Simulation summary

With r²SCAN, we obtain for Cd substituting for Al (6-fold site) in InGaAl2Sb4 [P222] (1 in 8) a cell parameter a of 3.198 Å, a b lattice parameter of 7.855 Å, a lattice constant c of 7.872 Å, an average nearest-neighbor distance at the 6-coordinate dopant site of 3.203 Å and a change in cell volume per atom of 0.637 %.